First-principles data

| Crystal | Symmetry | Functional | Remark | Result |
|---|---|---|---|---|
| calcium copper oxide (CaCu2O4) | I4_1/a | r2SCAN shifted to the HSE06 gap | - | calculated absorption onset relative to the band gap 0.20 eV; direct absorption onset at α = 10 μm⁻¹ 2.75 eV; optical absorption coefficient for vertical transitions at a wavelength of 589 nm 0.00 per μm; photovoltaic efficiency limit of a 0.5 μm film from direct optical transitions 12.5 % |
| niobium palladium telluride (Nb2Pd9Te) | P4/mmm | r2SCAN meta-GGA | - | resistivity–mean free path product along the worst axis 57.8 ×10⁻¹⁶ Ω m² |
| calcium lead neptunium oxide (Ca2PbNpO6) | R3 | r2SCAN shifted to the HSE06 gap | - | ordinary refractive index at 589 nm 2.29; c-axis refractive index at 589 nm 2.28 |
| C6H3ClF3NO | P2_1/c | r2SCAN+rVV10 | - | splitting of the top two valence bands 0.00 eV |
| lithium indium chromium chloride (LiIn2CrCl6) | Fm-3m | r2SCAN+U | - | mean Bader basin volume V_Bader of Li 3.7 Å^3; mean Bader basin volume V_Bader of In 29.0 Å^3; mean Bader basin volume V_Bader of Cr 9.0 Å^3; mean Bader basin volume V_Bader of Cl 27.6 Å^3 |
| Mn-Co-Pt compound Mn2CoPt | P4/mmm | r2SCAN meta-GGA | metallic, and in good metals electrons carry most of the heat | K/G 1.99; longitudinal wave speed c_L 5.24 km s⁻¹; shear-wave speed c_s 2.87 km s⁻¹; mean sound speed 3.21 km s⁻¹; Debye temperature T_D 403 K; minimum phonon thermal conductivity 1.1 W m-1 K-1 |
| cerium manganese iodide (CeMnI6) | P-31m | r2SCAN+U+rVV10 | - | ab-plane hole mass 1.4 m_e; effective hole mass along the crystallographic c axis 1.9 m_e |
| Ca-U-Pd compound CaUPd6 | P4/mmm | r2SCAN meta-GGA | - | abs(m_spin) on U (SOC) 1.54 Bohr magnetons |
| nickel gallium antimonide (Ni14GaSb) | P4/mmm | r2SCAN meta-GGA | - | Ni–Ni nearest-neighbor distance 2.43 Å; d_NN(Ni–Ga) 2.52 Å; d_NN(Ni–Sb) 2.52 Å |
| Mn-Pt compound MnPt5 | Cmmm | r2SCAN meta-GGA | - | elastic modulus c11 315 GPa; elastic modulus c12 197 GPa; elastic modulus c13 214 GPa; elastic modulus c22 314 GPa; elastic modulus c23 191 GPa; elastic modulus c33 323 GPa |
| rubidium lead chromium chloride (Rb3PbCr2Cl9) | C2 | r2SCAN+U+rVV10 | - | magnetic moment per atom 0.53 μB/atom |
| Ti2Fe3Ge2 | R3m | r2SCAN meta-GGA | - | per-atom electron population of the occupied Ge(4p) states 3.2; centroid of the occupied Ge 4p PDOS (E_F = 0) -3.76 eV |